Calculated properties

compound, symmetry, system, method, remark, result
BeHg4Te5, -, "slab cut parallel to the (010) plane, ≈9-Å-thick layer, indices in the ordered crystal's lattice basis", HSE12, -, electron affinity 3.72 eV
tetragonal SiS2, No. 122, "substitutional Sb impurity at the Si site, site fraction 1/8", DFT (PBEsol), -, theoretical largest energy gap near the Fermi level 1.028 eV; theoretical energy of the lowest unoccupied state relative to the highest occupied state 0.000 eV
(10-10) ordered Ba0.5Ca0.5F surface, No. 166, t_film = 3.8 Å, HSE06 hybrid DFT, doubtful: it includes the strain energy of another functional's geometry, surface energy σ 0.42 J/m²
Ir5RhAl6, No. 65, -, HSE06 hybrid DFT, -, DOS near E_F (about ±0.4 eV) 0.194 states/eV per atom
(11-20) RbScTe2 surface, No. 166, t_film = 6.4 Å, DFT-LDA, doubtful: it includes the strain energy of another functional's geometry, surface energy σ 0.55 J/m²
Sr2TiRuO6, Fm-3m, "Ba substituting for Sr, 1 in 8", r2SCAN meta-GGA, -, energy of substitution 0.22 eV
(10-10) Ca2RhZn3 surface, No. 194, t_film = 4.6 Å, MACE-MPA-0 (machine-learned potential), -, surface energy σ 0.69 J/m²
(010) Pd4AuIn surface, No. 12, t_film = 5.9 Å, HSE06 hybrid DFT, -, DOS near E_F (about ±0.2 eV) 0.356 states/eV per atom